DFT results

Formula; Space group; Theory; E_f [eV/atom]
O6 Pb2 Sn1 Ti1; Amm2; DFT (PBE); -1.9
CsRbGa2BrCl5; Imm2; DFT (PBEsol); -1.4
K2TaNbO6; Fm-3m; DFT (PBE); -2.6
Ca2 O6 Ti1 Zr1; P4/mmm; r2SCAN meta-GGA; -3.4